A Br substitutional on Te (3-fold site) in hexagonal Sb2Te (1/12 substitution) was studied in r2SCAN+D3(BJ), where its substitution energy equals -0.08 eV. Within HSE06, a neutral N antisite on the P site (site 1 of 3) in Al3 N1 P2 (No. 115) (relative to the pure elements, supercell of 48 atoms) (remark: doubtful: it includes the strain energy of another functional's geometry) is found to have a formation energy of -0.71 eV.